Simulation summary

compound  system  method  remark  quadrupole coupling C_Q of ¹⁷O [MHz]
low-density non-crystalline InGaZnO4 (mass density 4.75 g/cm³)  O atom (bonded to 1 In and 2 Ga; 2.56 Å from the defect) at interstitial H (charge -1; as H on metal; nearest metals In at 1.9 Å, Zn at 1.9 Å, In at 2.3 Å, Ga at 3.1 Å and In at 3.3 Å)  HSE06 on r2SCAN geometries  such values missed their lab check; a learned potential made the glass; usually not the lowest form at this charge; includes a lasting rearrangement of the glass  5.45